Calculated properties

According to BEEF-vdW, AuAgTa6 in P4/mmm, tetragonal (2 + 2 superlattice) has a volume of 18.2 Å³ per atom.

According to r2SCAN+rVV10, a sheet of FeCl2 (two layers, parallel, Cl over a deeper Cl) has a density of states within about 0.2 eV of the Fermi level of 0.720 states/eV per atom, a spin polarisation near the Fermi level of -100 %, a largest spin moment on one atom of 3.610 μB and a binding energy of the two layers of 0.213 J/m².

According to HSE12s, PtTi3 in Pm-3m, cubic has a calculated band gap of 0.00 eV. Experimentally, PtTi3 (A15, Pm-3n) has a band gap of 0 eV (a metal, no gap).

At the optB86b-vdW level, RuTa3 in Cmcm, orthorhombic shows a density of states within about 0.4 eV of the Fermi level of 0.589 states/eV per atom.

According to DFT (PBEsol), Al2S2Te in I41md, tetragonal has a formation energy of -0.86 eV per atom.

At the HSE06 hybrid DFT level, Ta2YLaO8 in P2/c, monoclinic (2 + 2 superlattice) shows a density of 7.615 g/cm³, a mean distance to the nearest neighbour of 1.988 Å, a lattice constant a of 5.202 Å, a lattice constant b of 11.25 Å, a lattice constant c of 5.384 Å and a β of the conventional cell of 96.54 °.

At the rSCAN level, ZnMnSr2O2SeS in P3m1, trigonal (1 + 1 superlattice) shows a net magnetic moment of 0.62 μB per atom.

At the HSE06 hybrid DFT level, ZrSrN2 in R-3m, rhombohedral shows a mean electron effective mass of 0.29 electron masses.

According to DFT (PBEsol), Ru4CoMnSb2 in P4/mmm, tetragonal (1 + 1 superlattice) has a formation energy of 0.12 eV per atom.

At the HSE06 hybrid DFT level, Pt3Al3Ti2 in R-3m, rhombohedral (2 + 2 superlattice) shows a calculated band gap of 0.00 eV.

According to r2SCAN+rVV10, a freestanding sheet of SrH2S2 (two layers, turned 180°, H over S) has an electron affinity of 1.23 eV.

At the SevenNet-l3i5 (machine-learned potential) level, L12 Co3V shows a formation energy of -0.20 eV per atom.

According to v2-sregTM, Cu6PdLi in P4/nmm, tetragonal (2 + 2 superlattice) has a density of states within about 0.4 eV of the Fermi level of 0.319 states/eV per atom.

According to DFT (PBEsol), Al2PtNiZr8 in P422, tetragonal has a density of states within about 0.4 eV of the Fermi level of 1.270 states/eV per atom.

According to rVV10, a sheet of CoSe (two layers, parallel, Se over a hollow) has a density of states within about 0.2 eV of the Fermi level of 1.048 states/eV per atom and a binding energy of the two layers of 0.415 J/m².

According to DFT (PBEsol), HfTaMn2 in P4/mmm has a density of states within about 0.4 eV of the Fermi level of 0.851 states/eV per atom, a spin polarisation near the Fermi level of -16.66 % and a largest spin moment on one atom of 0.268 μB.

At the PET-MAD-S 1.6 (machine-learned potential) level, ordered RhAl0.5Ga0.5 in R-3m, rhombohedral (2 + 2 superlattice) shows a bulk modulus of 182 GPa.

According to r2SCAN meta-GGA, Al2CuLiSe2S2 in P-4, tetragonal (2 + 2 superlattice) has a calculated band gap of 2.53 eV.

According to r2SCAN meta-GGA, NiCoPd4 in P4/nmm, tetragonal has a density of states within about 0.4 eV of the Fermi level of 0.943 states/eV per atom, a spin polarisation near the Fermi level of -70.16 % and a largest spin moment on one atom of 2.276 μB.

At the WC level, ordered Rb0.5K0.5O in C2/m, monoclinic (2 + 2 superlattice) shows a formation energy of -1.28 eV per atom.

According to DFT (PBEsol), Pb2Ag4Se3S3 in Cm, monoclinic (2 + 2 superlattice) has a volume of 26.2 Å³ per atom.

According to r2SCAN meta-GGA, Hf2B in R-3m, rhombohedral has a volume of 16.1 Å³ per atom.

According to PBEsol+DMFT, In4RhPt in P4/mmm, tetragonal (1 + 1 superlattice) has a largest lasting moment of a d shell in the paramagnet of 0.044 μB, a largest instantaneous moment of a d shell of 1.108 μB and a mass enhancement of the quasiparticles of 1.030.

According to r2SCAN+D3(BJ), B1 cadmium monoxide has a density of 8.181 g/cm³, a mean distance to the nearest neighbour of 2.353 Å, a lattice constant a of 4.706 Å and a mean distance from Cd to its 2 nearest neighbours of 2.353 Å. Experimentally, CdO (Fm-3m) has a density of 8.15 g/cm³ (293 K, crystalline) and a = 4.695 Å (298 K).